formula  space group  functional  result
orthorhombic CsAgCu2Br4  No. 23  r2SCAN + spin-orbit coupling  spin splitting ΔE_VB 2 meV; conduction-band spin splitting 0.00 meV
triclinic C18H18FNO  No. 2  r2SCAN + spin-orbit coupling  spin splitting ΔE_VB 0.00 meV; valence-band linear Rashba/Dresselhaus spin-splitting coefficient 0.00 eV Å; conduction-band spin splitting 0.00 meV; spin-splitting coefficient α_CB 0.00 eV Å
monoclinic RbBaPSe4  No. 11  r2SCAN + spin-orbit coupling  spin splitting ΔE_VB 0.00 meV; valence-band linear Rashba/Dresselhaus spin-splitting coefficient 0.00 eV Å; conduction-band spin splitting 0.00 meV; spin-splitting coefficient α_CB 0.00 eV Å
tetragonal Zr(IO3)4  No. 85  r2SCAN + spin-orbit coupling  spin splitting ΔE_VB 0.00 meV; valence-band linear Rashba/Dresselhaus spin-splitting coefficient 0.00 eV Å; conduction-band spin splitting 0.00 meV; spin-splitting coefficient α_CB 0.00 eV Å
SrBiNpO6  P-31c  r2SCAN + spin-orbit coupling  spin splitting ΔE_VB 0.00 meV; valence-band linear Rashba/Dresselhaus spin-splitting coefficient 0.00 eV Å; conduction-band spin splitting 0.00 meV; spin-splitting coefficient α_CB 0.00 eV Å
monoclinic C16H14I2N2  No. 14  r2SCAN + spin-orbit coupling  spin splitting ΔE_VB 0.00 meV; valence-band linear Rashba/Dresselhaus spin-splitting coefficient 0.00 eV Å; conduction-band spin splitting 0.00 meV; spin-splitting coefficient α_CB 0.00 eV Å
Ba2BN2F  Pnma  r2SCAN + spin-orbit coupling  spin splitting ΔE_VB 0.00 meV; valence-band linear Rashba/Dresselhaus spin-splitting coefficient 0.00 eV Å; conduction-band spin splitting 0.00 meV; spin-splitting coefficient α_CB 0.00 eV Å
CaGa2TeO6  C2/c  r2SCAN + spin-orbit coupling  spin splitting ΔE_VB 0.00 meV; valence-band linear Rashba/Dresselhaus spin-splitting coefficient 0.00 eV Å; conduction-band spin splitting 0.00 meV; spin-splitting coefficient α_CB 0.00 eV Å
K2TlAcO4  P2/m  r2SCAN + spin-orbit coupling  spin splitting ΔE_VB 0.00 meV; valence-band linear Rashba/Dresselhaus spin-splitting coefficient 0.00 eV Å; conduction-band spin splitting 0.00 meV; spin-splitting coefficient α_CB 0.00 eV Å
hexagonal BaSb  No. 187  r2SCAN + spin-orbit coupling  spin splitting ΔE_VB 0.00 meV; conduction-band spin splitting 0.00 meV
monoclinic Sr4Nb2O9  No. 15  r2SCAN + spin-orbit coupling  spin splitting ΔE_VB 0.00 meV; valence-band linear Rashba/Dresselhaus spin-splitting coefficient 0.00 eV Å; conduction-band spin splitting 0.00 meV; spin-splitting coefficient α_CB 0.00 eV Å
monoclinic NaInP2S7  No. 5  r2SCAN + spin-orbit coupling  spin splitting ΔE_VB 0.00 meV; conduction-band spin splitting 1 meV
C18H30N12NiO8S6  P-1  r2SCAN + spin-orbit coupling  spin splitting ΔE_VB 0.00 meV; valence-band linear Rashba/Dresselhaus spin-splitting coefficient 0.00 eV Å; conduction-band spin splitting 0.00 meV; spin-splitting coefficient α_CB 0.00 eV Å
triclinic BaAg2SiTeS3  No. 1  r2SCAN + spin-orbit coupling  spin splitting ΔE_VB 2 meV; valence-band linear Rashba/Dresselhaus spin-splitting coefficient 0.08 eV Å; conduction-band spin splitting 0.00 meV; spin-splitting coefficient α_CB 0.07 eV Å
trigonal NaCaBiCl6  No. 163  r2SCAN + spin-orbit coupling  spin splitting ΔE_VB 0.00 meV; valence-band linear Rashba/Dresselhaus spin-splitting coefficient 0.00 eV Å; conduction-band spin splitting 0.00 meV; spin-splitting coefficient α_CB 0.00 eV Å
trigonal potassium nickel(IV) periodate (KNiIO6)  No. 149  r2SCAN + spin-orbit coupling  spin splitting ΔE_VB 60 meV; conduction-band spin splitting 9 meV
orthorhombic Cu2CdGeSe2S2  No. 42  r2SCAN + spin-orbit coupling  spin splitting ΔE_VB 17 meV; valence-band linear Rashba/Dresselhaus spin-splitting coefficient 0.63 eV Å; conduction-band spin splitting 8 meV; spin-splitting coefficient α_CB 0.49 eV Å
Ga2Te2S  Cc  r2SCAN + spin-orbit coupling  spin splitting ΔE_VB 50 meV; valence-band linear Rashba/Dresselhaus spin-splitting coefficient 0.49 eV Å; conduction-band spin splitting 10 meV; spin-splitting coefficient α_CB 0.30 eV Å
CaP6N12H4  Cmce  r2SCAN + spin-orbit coupling  spin splitting ΔE_VB 0.00 meV; valence-band linear Rashba/Dresselhaus spin-splitting coefficient 0.00 eV Å; conduction-band spin splitting 0.00 meV; spin-splitting coefficient α_CB 0.00 eV Å
orthorhombic Bi4NbO8Br  No. 60  r2SCAN + spin-orbit coupling  spin splitting ΔE_VB 0.00 meV; valence-band linear Rashba/Dresselhaus spin-splitting coefficient 0.00 eV Å; conduction-band spin splitting 0.00 meV; spin-splitting coefficient α_CB 0.00 eV Å
orthorhombic LiTl2AgSe2  No. 72  r2SCAN + spin-orbit coupling  spin splitting ΔE_VB 0.00 meV; valence-band linear Rashba/Dresselhaus spin-splitting coefficient 0.00 eV Å; conduction-band spin splitting 0.00 meV; spin-splitting coefficient α_CB 0.00 eV Å
monoclinic C8H4N16O2  No. 14  r2SCAN + spin-orbit coupling  spin splitting ΔE_VB 0.00 meV; valence-band linear Rashba/Dresselhaus spin-splitting coefficient 0.00 eV Å; conduction-band spin splitting 0.00 meV; spin-splitting coefficient α_CB 0.00 eV Å
orthorhombic Na3NpO4(OH)2  No. 43  r2SCAN + spin-orbit coupling  spin splitting ΔE_VB 8 meV; valence-band linear Rashba/Dresselhaus spin-splitting coefficient 0.11 eV Å; conduction-band spin splitting 2 meV
orthorhombic YTaCo2Sb2  No. 31  r2SCAN + spin-orbit coupling  spin splitting ΔE_VB 2 meV; conduction-band spin splitting 13 meV; spin-splitting coefficient α_CB 0.15 eV Å
tetragonal Tl2PtBrCl5  No. 107  r2SCAN + spin-orbit coupling  spin splitting ΔE_VB 4 meV; conduction-band spin splitting 0.00 meV
tetragonal ordered Ba0.75Ca0.25F2  No. 139  r2SCAN + spin-orbit coupling  spin splitting ΔE_VB 0.00 meV; valence-band linear Rashba/Dresselhaus spin-splitting coefficient 0.00 eV Å; conduction-band spin splitting 0.00 meV; spin-splitting coefficient α_CB 0.00 eV Å
monoclinic AgIrBr4  No. 12  r2SCAN + spin-orbit coupling  spin splitting ΔE_VB 0.00 meV; valence-band linear Rashba/Dresselhaus spin-splitting coefficient 0.00 eV Å; conduction-band spin splitting 0.00 meV; spin-splitting coefficient α_CB 0.00 eV Å
tetragonal RbTl2VSe4  No. 121  r2SCAN + spin-orbit coupling  spin splitting ΔE_VB 8 meV; valence-band linear Rashba/Dresselhaus spin-splitting coefficient 0.34 eV Å; conduction-band spin splitting 16 meV; spin-splitting coefficient α_CB 0.16 eV Å
orthorhombic C8H13NO5S  No. 36  r2SCAN + spin-orbit coupling  spin splitting ΔE_VB 0.00 meV; conduction-band spin splitting 0.00 meV
monoclinic ordered LiInTe1.5S0.5  No. 5  r2SCAN + spin-orbit coupling  spin splitting ΔE_VB 10 meV; valence-band linear Rashba/Dresselhaus spin-splitting coefficient 0.37 eV Å; conduction-band spin splitting 17 meV; spin-splitting coefficient α_CB 0.43 eV Å
Cs2AuTaS4  Fddd  r2SCAN + spin-orbit coupling  spin splitting ΔE_VB 0.00 meV; valence-band linear Rashba/Dresselhaus spin-splitting coefficient 0.00 eV Å; conduction-band spin splitting 0.00 meV; spin-splitting coefficient α_CB 0.00 eV Å
orthorhombic KTlHgSe2  No. 49  r2SCAN + spin-orbit coupling  spin splitting ΔE_VB 0.00 meV; valence-band linear Rashba/Dresselhaus spin-splitting coefficient 0.00 eV Å; conduction-band spin splitting 0.00 meV; spin-splitting coefficient α_CB 0.00 eV Å